## orthorhombic YNi3Be2 in #65
r²SCAN+rVV10 results
ΔHf: -0.36 eV atom⁻¹

## cubic TaTc in #221
DFT (r2SCAN) results
ΔHf: -0.58 eV atom⁻¹